Calculated properties

## BaMgPt2Zn in I-4m2, neutral Zn vacancy, 25-atom cell, from the pure elements
PBEsol results
defect formation enthalpy ΔHf: 1.58 eV

## ScOF in Fddd, neutral O vacancy, 48-atom cell, from the pure elements
r2SCAN+D3(BJ)-ATM results
defect formation enthalpy ΔHf: 7.07 eV

## Nb2CSe2 in P-3m1, no. 164, neutral native Nb interstitial, 35-atom host supercell, chemical potentials taken from the elemental phases
rVV10 results
remark: doubtful
defect formation enthalpy ΔHf: 1.56 eV

## Ti5Te8 in C2/m, no. 12, neutral C interstitial, supercell size: 26 atoms, chemical potential limit: Te-rich
r2SCAN+SOC results
remark: doubtful: it includes the strain energy of another functional's geometry
defect formation enthalpy ΔHf: 1.79 eV

## Ta2Ge in I4/mcm, no. 140, neutral N interstitial, supercell size: 24 atoms, chemical potential limit: Ta-rich
PBEsol results
defect formation enthalpy ΔHf: -0.65 eV

## Rh3Ni3Cu2Al8 in P4/mmm, no. 123, neutral antisite Rh on the Al sublattice (14-fold site), 32-atom host supercell, chemical potentials taken from the elemental phases
vdW-DF2 results
remark: doubtful: it includes the strain energy of another functional's geometry
defect formation enthalpy ΔHf: 1.22 eV

## Ti3Cu in Pm-3n, no. 223, neutral Cu vacancy, supercell size: 32 atoms, chemical potential limit: Ti-rich
r2SCAN+rVV10 results
remark: doubtful: it includes the strain energy of another functional's geometry
defect formation enthalpy ΔHf: 2.78 eV

## BaSrAl4 in F-43m, no. 216, neutral antisite Sr on the Ba sublattice, 24-atom host supercell, chemical potentials taken from the elemental phases
HSE06 results
remark: doubtful: it includes the strain energy of another functional's geometry
defect formation enthalpy ΔHf: -0.17 eV

## K2PtTe2 in C2/m, no. 12, neutral K vacancy, 35-atom host supercell, chemical potentials taken from the elemental phases
vdW-DF-cx results
remark: doubtful: it includes the strain energy of another functional's geometry
defect formation enthalpy ΔHf: 2.64 eV

## BaAuAl6 in P4/mmm, no. 123, neutral Al vacancy (9-fold site), 32-atom host supercell, chemical potentials taken from the elemental phases
PBEsol results
defect formation enthalpy ΔHf: 1.54 eV

## In5AlSb6 in P3m1, no. 156, neutral Sb vacancy (site 2 of 6), 36-atom host supercell, chemical potentials taken from the elemental phases
MACE-MPA-0 (machine-learned potential) results
defect formation enthalpy ΔHf: 1.59 eV

## Rh2ZnIn2 in P4/mbm, no. 127, neutral antisite Zn on the In sublattice, 30-atom host supercell, chemical potentials taken from the elemental phases
r2SCAN+rVV10+SOC results
defect formation enthalpy ΔHf: 0.33 eV

## MoMnNi14 in P4/mmm, no. 123, neutral antisite Mn on the Ni sublattice (site 5 of 5), 32-atom host supercell, chemical potentials taken from the elemental phases
PBEsol results
defect formation enthalpy ΔHf: 0.02 eV

## CaAl2S2Se2 in Cccm, no. 66, neutral antisite S on the Se sublattice, 56-atom host supercell, chemical potentials taken from the elemental phases
HSE06 results
defect formation enthalpy ΔHf: -0.33 eV

## BaPtSi3 in I4mm, no. 107, neutral Pt vacancy, 25-atom host supercell, chemical potentials taken from the elemental phases
r2SCAN+rVV10 results
remark: doubtful: it includes the strain energy of another functional's geometry
defect formation enthalpy ΔHf: 3.38 eV

## La4BiAsSe2 in P2/m, neutral La interstitial, 32-atom cell, from the pure elements
PBEsol results
defect formation enthalpy ΔHf: 3.26 eV